formation of Mo(OH)Cl$_4$F from MoOCl$_4$ and HF via gas-phase addition by ωB97X-D3(BJ) -> product H-F distance for the bond that was broken 4.23 Å, residual H···F Mayer bond order in the product after cleavage of that bond 0.00, product Mo-F bond length (bond formed by the reaction) 1.83 Å, Mayer bond order between the newly bonded Mo and F atoms in the product 0.98, product H-O bond length (bond formed by the reaction) 0.97 Å, Mayer bond order between the newly bonded H and O atoms in the product 0.92
pre-reaction complex of the gas-phase protolysis InF$_3$ + HN(CH$_3$)$_2$ → In(N(CH$_3$)$_2$)F$_2$ + HF, singlet by ωB97X-D3(BJ) -> d(H–F) for the bond formed by the reaction 3.35 Å, Mayer bond order of the new H–F bond made by the reaction 0.00
gas-phase protonolysis transition state [MoOF$_4$ + (CH$_3$)$_3$CNH$_2$ → MoO((CH$_3$)$_3$CNH)F$_3$ + HF], singlet path by ωB97X-D3(BJ) -> bond-forming H···F distance 1.06 Å, forming-bond H-F Mayer BO 0.66
pre-reaction complex of the gas-phase protolysis SiF$_2$(OH)$_2$ + H$_2$O → SiF(OH)$_3$ + HF, singlet by ωB97X-D3(BJ) -> d(H–F) for the bond formed by the reaction 4.11 Å, Mayer bond order of the new H–F bond made by the reaction 0.00